Calculated properties

## β-Si3N4(0001) with 6.0 NH2 and 6.0 NH per nm², etch step (*N)2SiF2 + NH3(g) → (*N)SiF2(NH2) + *NH (NH3 breaking the Si-N back bond; once the site has reacted with 1 HF; the site also has a dative bond to *NH2), 1.50 nm² cell
ωB97M-V//r2SCAN+rVV10 results
remark: not checked against measurements; other bonds change too
reaction energy (from the separated reactants to the product): -0.64 eV
reaction energy (from the separated reactants to the product, at the best site found): -0.69 eV

## ordered Sc0.125Al0.875N [Cm], Hf_Sc center, ordered alloy, elemental reference states for all atomic chemical potentials
rev-vdW-DF2 with HSE06 band edges results
remark: not checked against measurements
formation energy with Fermi level in mid gap: 0.36 eV
most stable charge with Fermi level in mid gap: 1 e

## single Pd adatom on a free-standing pristine GaS monolayer, at its most stable site
r2SCAN+rVV10 results
distance from the sheet's mid-plane: 0.00 Å
Bader charge of Pd: -0.44 e
Hirshfeld moment of Pd: 0.00 μB
net spin moment: 0 μB
shortest Pd-S distance: 2.48 Å
shortest Pd-Ga distance: 2.51 Å

## a-HfO2 with an OH site density of 6.7 sites/nm², reaction [C6H6N]* + HfCp2Cl2 → Cl* + [C6H6N]Hf(C5H5)2Cl (HfCp2Cl2 = dichlorobis(cyclopentadienyl)hafnium) at a full inhibitor layer of aniline (bound by aniline + OH* → C6H6N* + H2O; 4.2 per nm²), less one molecule per cell,, A = 1.19 nm² per cell
r2SCAN+rVV10 results
remark: not checked against measurements; from a constrained structure, not a true saddle; one patch of a glass that a learned potential made
transition-state energy (relative to the separated reactants): 1.28 eV
activation barrier (from the adsorbed state): 2.18 eV